DFT results

According to RPBE + transition-state theory with r²SCAN vibrations, Pt on Al's site paired with one Al vacancy in Pt2Al3 (P-3m1) (remark: the same calculation in r2SCAN missed its lab check on diffusion in compounds; its lowest form is 2 × Al vacancy plus Pt interstitial) has a log10 of the defect diffusivity in the basal plane in cm²/s at 300 °C of -10.5.